compound, symmetry, lab value, theory, result
AsF₆Na₃, No. 12, -, r2SCAN, "electronic permittivity 1.99; lowest optical vibration at Γ 34 cm⁻¹; highest vibration at Γ, with the longitudinal shift 700 cm⁻¹"
ZrO2, P42/nmc, "electronic permittivity 4.9 (tetragonal, average over directions)", r2SCAN, "electronic permittivity 5.07; lowest optical vibration at Γ 102 cm⁻¹; highest vibration at Γ, with the longitudinal shift 745 cm⁻¹"
O₅PaTa, No. 28, -, r2SCAN, "electronic permittivity 4.73; lowest optical vibration at Γ 63 cm⁻¹; highest vibration at Γ, with the longitudinal shift 919 cm⁻¹"
Pb(BF4)2, P-3m1, -, r2SCAN, electronic permittivity 2.12